Q: What does DFT-r2SCAN give for an O atom (bonded to 3 In and 1 Zn; 2.91 Å from the defect) at interstitial H (charge -1; as H on metal; nearest metals In at 1.8 Å, In at 2.1 Å, In at 2.8 Å, In at 3.1 Å and In at 3.2 Å) in amorphous In-Zn oxide (In:Zn = 5:1) (remark: not checked against measurements; a learned potential made the glass; usually not the lowest form at this charge; without the cell's charged background, about 0.2 eV higher per unit of positive charge; with the core hole its sign may differ)?
A: The initial-state chemical shift of the O 1s binding energy from its mean in the defect-free film is -0.16 eV and the initial-state oxygen 1s core-electron binding energy minus that of the same atom without the defect is 0.06 eV.

Task: estimate the DFT-r2SCAN result for an O atom (bonded to 2 In, 1 Ga and 1 Zn; 2.60 Å from the defect) at interstitial H (charge -1; as H on metal; nearest metals Ga at 1.6 Å, In at 2.0 Å, Zn at 3.0 Å, Ga at 3.1 Å and In at 3.5 Å) in amorphous In-Ga-Zn oxide (In:Ga:Zn = 2:3:1) (remark: not checked against measurements; a learned potential made the glass; usually not the lowest form at this charge; includes a lasting rearrangement of the glass; without the cell's charged background, about 0.2 eV higher per unit of positive charge; with the core hole its sign may differ).
Answer: initial-state chemical shift of the O 1s binding energy from its mean in the defect-free film -0.49 eV and initial-state oxygen 1s core-electron binding energy minus that of the same atom without the defect 0.12 eV

Q: What does DFT-r2SCAN give for an O atom (bonded to 3 Ga; 3.62 Å from the defect) at interstitial H (charge -1; as a hydroxyl; nearest metals Ga at 2.4 Å, Ga at 2.7 Å, In at 2.7 Å, Ga at 2.8 Å and In at 3.2 Å) in amorphous oxide of In and Ga in the atomic ratio 1:5 (remark: not checked against measurements; a learned potential made the glass; it may ionize in a larger cell; metals trap two of the electrons, and in HSE06 such forms are almost never as stable as charge +1; without the cell's charged background, about 0.2 eV higher per unit of positive charge; with the core hole its sign may differ)?
A: The initial-state chemical shift of the O 1s binding energy from its mean in the defect-free film is -0.03 eV and the initial-state oxygen 1s core-electron binding energy minus that of the same atom without the defect is 0.10 eV.

Task: estimate the DFT-r2SCAN result for an O atom (bonded to 3 Ga; 3.18 Å from the defect) at an O vacancy with one H 2.7 Å away (charge -1; as H on metal; the missing O was bonded to 1 In and 2 Ga; the metals nearest to the vacant site are Ga at 0.8 Å, In at 2.3 Å, Ga at 2.8 Å, Ga at 3.2 Å and Ga at 3.5 Å) in amorphous oxide of In and Ga in the atomic ratio 1:2 (remark: not checked against measurements; a learned potential made the glass; metals trap two of the electrons, and in HSE06 such forms are almost never as stable as charge +1; without the cell's charged background, about 0.2 eV higher per unit of positive charge; with the core hole its sign may differ).
Answer: initial-state chemical shift of the O 1s binding energy from its mean in the defect-free film 0.62 eV and initial-state oxygen 1s core-electron binding energy minus that of the same atom without the defect 0.27 eV

Q: What does DFT-r2SCAN give for an O atom (bonded to 2 Ga and 1 Zn; 2.55 Å from the defect) at an O vacancy (charge +2; the missing O was bonded to 3 Ga and 1 Zn; nearest metals Ga at 2.4 Å, Ga at 2.4 Å, Ga at 2.5 Å, Zn at 2.7 Å and Zn at 3.0 Å) in amorphous oxide of Ga and Zn in the atomic ratio 2:1 (remark: not checked against measurements; a learned potential made the glass; includes a lasting rearrangement of the glass; without the cell's charged background, about 0.2 eV higher per unit of positive charge; with the core hole its sign may differ)?
A: The initial-state chemical shift of the O 1s binding energy from its mean in the defect-free film is 0.65 eV and the initial-state oxygen 1s core-electron binding energy minus that of the same atom without the defect is 0.74 eV.

Q: What does DFT-r2SCAN give for an O atom (bonded to 2 In and 1 Ga; 3.48 Å from the defect) at interstitial H (charge -1; as H on metal; nearest metals Ga at 1.8 Å, In at 1.9 Å, In at 3.0 Å, In at 3.6 Å and In at 3.7 Å) in amorphous oxide of In and Ga in the atomic ratio 1:1 (remark: not checked against measurements; a learned potential made the glass; usually not the lowest form at this charge; includes a lasting rearrangement of the glass; without the cell's charged background, about 0.2 eV higher per unit of positive charge; with the core hole its sign may differ)?
A: The initial-state chemical shift of the O 1s binding energy from its mean in the defect-free film is -0.84 eV and the initial-state oxygen 1s core-electron binding energy minus that of the same atom without the defect is -0.10 eV.

Task: estimate the DFT-r2SCAN result for an O atom (bonded to 2 In and 2 Zn; 2.85 Å from the defect) at an O vacancy holding two H (charge 0; as two H on metals; the missing O was bonded to 2 In, 1 Ga and 1 Zn; nearest metals In at 2.0 Å, Ga at 2.3 Å, Zn at 2.6 Å, In at 2.6 Å and Zn at 3.5 Å) in underdense amorphous InGaZnO4 of density 4.75 g/cm³ (remark: not checked against measurements; a learned potential made the glass; includes a lasting rearrangement of the glass; with the core hole its sign may differ).
Answer: initial-state chemical shift of the O 1s binding energy from its mean in the defect-free film 0.43 eV and initial-state oxygen 1s core-electron binding energy minus that of the same atom without the defect 0.30 eV

Task: estimate the DFT-r2SCAN result for an O atom (bonded to 3 Ga; 2.45 Å from the defect) at an O vacancy holding one H (charge +1; as H on metal; the missing O was bonded to 3 Ga; nearest metals Ga at 1.6 Å, Ga at 2.0 Å, Ga at 3.0 Å, Ga at 3.1 Å and Zn at 3.3 Å) in amorphous oxide of Ga and Zn in the atomic ratio 5:1 (remark: not checked against measurements; a learned potential made the glass; includes a lasting rearrangement of the glass; without the cell's charged background, about 0.2 eV higher per unit of positive charge; with the core hole its sign may differ).
Answer: initial-state chemical shift of the O 1s binding energy from its mean in the defect-free film 0.42 eV and initial-state oxygen 1s core-electron binding energy minus that of the same atom without the defect 0.07 eV

Task: estimate the DFT-r2SCAN result for an O atom (bonded to 1 In and 2 Ga; 3.41 Å from the defect) at an O vacancy (charge +2; the missing O was bonded to 2 In and 1 Ga; nearest metals In at 2.3 Å, Ga at 2.7 Å, In at 2.8 Å, Ga at 3.1 Å and Ga at 3.3 Å) in amorphous In-Ga-Zn-O (In:Ga:Zn = 1:4:1) (remark: not checked against measurements; a learned potential made the glass; without the cell's charged background, about 0.2 eV higher per unit of positive charge; with the core hole its sign may differ).
Answer: initial-state chemical shift of the O 1s binding energy from its mean in the defect-free film -0.38 eV and initial-state oxygen 1s core-electron binding energy minus that of the same atom without the defect -0.07 eV

Q: What does DFT-r2SCAN give for an O atom (bonded to 3 Ga and 1 Zn; 3.53 Å from the defect) at interstitial H (charge -1; as a hydroxyl; nearest metals Zn at 2.4 Å, Zn at 2.4 Å, Zn at 2.5 Å, Zn at 2.6 Å and Ga at 2.7 Å) in amorphous oxide of Ga and Zn in the atomic ratio 1:1 (remark: not checked against measurements; a learned potential made the glass; metals trap two of the electrons; includes a lasting rearrangement of the glass; without the cell's charged background, about 0.2 eV higher per unit of positive charge; with the core hole its sign may differ)?
A: The initial-state chemical shift of the O 1s binding energy from its mean in the defect-free film is 1.22 eV and the initial-state oxygen 1s core-electron binding energy minus that of the same atom without the defect is -0.03 eV.

Task: estimate the DFT-r2SCAN result for an O atom (bonded to 1 In and 3 Zn; 2.77 Å from the defect) at interstitial H (charge -1; as H on metal; nearest metals Zn at 1.7 Å, Zn at 1.7 Å, Zn at 2.6 Å, Zn at 2.7 Å and Zn at 2.9 Å) in amorphous oxide of In and Zn in the atomic ratio 1:2 (remark: not checked against measurements; a learned potential made the glass; usually not the lowest form at this charge; includes a lasting rearrangement of the glass; without the cell's charged background, about 0.2 eV higher per unit of positive charge; with the core hole its sign may differ).
Answer: initial-state chemical shift of the O 1s binding energy from its mean in the defect-free film -0.11 eV and initial-state oxygen 1s core-electron binding energy minus that of the same atom without the defect -0.19 eV

Q: What does DFT-r2SCAN give for an O atom (bonded to 2 In and 2 Ga; 2.51 Å from the defect) at an O vacancy (charge +2; the missing O was bonded to 1 In, 2 Ga and 1 Zn; nearest metals In at 2.3 Å, Zn at 2.4 Å, Ga at 2.6 Å, Ga at 2.7 Å and Ga at 3.1 Å) in amorphous In-Ga-Zn oxide (In:Ga:Zn = 3:2:1) (remark: not checked against measurements; a learned potential made the glass; without the cell's charged background, about 0.2 eV higher per unit of positive charge; with the core hole its sign may differ)?
A: The initial-state chemical shift of the O 1s binding energy from its mean in the defect-free film is 0.95 eV and the initial-state oxygen 1s core-electron binding energy minus that of the same atom without the defect is 0.17 eV.

Q: What does DFT-r2SCAN give for an O atom (bonded to 2 In and 1 Ga; 3.39 Å from the defect) at an O vacancy (charge +2; the missing O was bonded to 1 In, 1 Ga and 2 Zn; nearest metals Ga at 2.0 Å, Zn at 2.1 Å, Zn at 2.5 Å, In at 2.7 Å and Ga at 3.5 Å) in amorphous In-Ga-Zn-O (In:Ga:Zn = 1:3:2) (remark: not checked against measurements; a learned potential made the glass; includes a lasting rearrangement of the glass; without the cell's charged background, about 0.2 eV higher per unit of positive charge; with the core hole its sign may differ)?
A: The initial-state chemical shift of the O 1s binding energy from its mean in the defect-free film is -0.13 eV and the initial-state oxygen 1s core-electron binding energy minus that of the same atom without the defect is 0.42 eV.

Q: What does DFT-r2SCAN give for an O atom (neighbours Zn at 2.03 Å (which has 4 O), Zn at 2.08 Å (4 O), In at 2.09 Å (5 O), In at 2.17 Å (5 O); 3.36 Å from the defect) at an O vacancy (charge +2; the missing O was bonded to 3 In; nearest metals In at 2.0 Å, In at 2.3 Å, Zn at 3.3 Å, In at 3.3 Å and In at 3.6 Å) in amorphous In-Zn oxide (In:Zn = 2:1) (remark: not checked against measurements; a learned potential made the glass; the structure isn't a minimum in HSE06; includes a lasting rearrangement of the glass; without the cell's charged background, about 0.2 eV higher per unit of positive charge; with the core hole its sign may differ)?
A: The initial-state chemical shift of the O 1s binding energy from its mean in the defect-free film is -0.03 eV and the initial-state oxygen 1s core-electron binding energy minus that of the same atom without the defect is -0.32 eV.

Task: estimate the DFT-r2SCAN result for an O atom (bonded to 2 In and 2 Zn; 3.81 Å from the defect) at interstitial H (charge -1; as a hydroxyl; nearest metals Zn at 2.4 Å, Ga at 2.4 Å, In at 2.6 Å, In at 2.8 Å and Zn at 3.0 Å) in amorphous In-Ga-Zn oxide (In:Ga:Zn = 2:1:3) (remark: not checked against measurements; a learned potential made the glass; metals trap two of the electrons, and in HSE06 such forms are almost never as stable as charge +1; without the cell's charged background, about 0.2 eV higher per unit of positive charge; with the core hole its sign may differ).
Answer: initial-state chemical shift of the O 1s binding energy from its mean in the defect-free film -0.47 eV and initial-state oxygen 1s core-electron binding energy minus that of the same atom without the defect -0.06 eV

Task: estimate the DFT-r2SCAN result for an O atom (bonded to 1 In and 3 Zn; 3.46 Å from the defect) at an O vacancy with one H 3.7 Å away (charge -1; as H on metal; the missing O was bonded to 2 In and 2 Zn; the metals nearest to the vacant site are Zn at 1.8 Å, In at 2.0 Å, Zn at 2.3 Å, In at 2.7 Å and In at 3.4 Å) in amorphous In-Ga-Zn oxide (In:Ga:Zn = 5:1:6) (remark: not checked against measurements; a learned potential made the glass; it may ionize in a larger cell; metals trap two of the electrons, and in HSE06 such forms are almost never as stable as charge +1; without the cell's charged background, about 0.2 eV higher per unit of positive charge; with the core hole its sign may differ).
Answer: initial-state chemical shift of the O 1s binding energy from its mean in the defect-free film -0.20 eV and initial-state oxygen 1s core-electron binding energy minus that of the same atom without the defect -0.02 eV

Q: What does DFT-r2SCAN give for an O atom (bonded to 2 Ga and 2 Zn; 3.74 Å from the defect) at interstitial H (charge -1; as a hydroxyl; nearest metals Ga at 2.3 Å, Zn at 2.4 Å, In at 3.0 Å, Ga at 3.1 Å and In at 3.1 Å) in amorphous In-Ga-Zn-O (In:Ga:Zn = 1:1:2) (remark: not checked against measurements; a learned potential made the glass; it may ionize in a larger cell; metals trap two of the electrons, and in HSE06 such forms are almost never as stable as charge +1; without the cell's charged background, about 0.2 eV higher per unit of positive charge; with the core hole its sign may differ)?
A: The initial-state chemical shift of the O 1s binding energy from its mean in the defect-free film is 0.64 eV and the initial-state oxygen 1s core-electron binding energy minus that of the same atom without the defect is -0.07 eV.

Task: estimate the DFT-r2SCAN result for an O atom (bonded to 1 In and 2 Ga; to 2 In and 2 Ga without the defect; 3.69 Å from the defect) at interstitial H (charge -1; as H on metal; nearest metals In at 1.8 Å, In at 2.2 Å, Ga at 2.7 Å, Zn at 2.8 Å and Ga at 2.9 Å) in amorphous In-Ga-Zn-O (In:Ga:Zn = 2:1:2) (remark: not checked against measurements; a learned potential made the glass; usually not the lowest form at this charge; without the cell's charged background, about 0.2 eV higher per unit of positive charge; with the core hole its sign may differ).
Answer: initial-state chemical shift of the O 1s binding energy from its mean in the defect-free film 0.07 eV and initial-state oxygen 1s core-electron binding energy minus that of the same atom without the defect -0.15 eV

Q: What does DFT-r2SCAN give for an O atom (bonded to 4 In; 3.52 Å from the defect) at interstitial H (charge -1; as a hydroxyl; nearest metals Ga at 2.6 Å, Ga at 2.7 Å, In at 2.7 Å, In at 2.8 Å and In at 3.2 Å) in amorphous In-Ga-Zn oxide (In:Ga:Zn = 3:1:1) (remark: not checked against measurements; a learned potential made the glass; metals trap two of the electrons, and in HSE06 such forms are almost never as stable as charge +1; without the cell's charged background, about 0.2 eV higher per unit of positive charge; with the core hole its sign may differ)?
A: The initial-state chemical shift of the O 1s binding energy from its mean in the defect-free film is -0.27 eV and the initial-state oxygen 1s core-electron binding energy minus that of the same atom without the defect is -0.67 eV.